Calculated properties

carbon (C) in Fd-3m, No. 227, aluminum substitutional, charge -1, no free-carrier scattering, 1e20 defects/cm³ | r2SCAN + T-matrix and Boltzmann transport (remark: this method missed its lab check on dopants that give free carriers) | lattice thermal conductivity (T = 300 K, boundary mean free path Λ_b = 20 nm) 61.6 W/(m K) | lattice thermal conductivity (T = 300 K, boundary mean free path Λ_b = 100 nm) 166 W/(m K) | lattice thermal conductivity (T = 300 K, boundary mean free path Λ_b = 1000 nm) 361 W/(m K)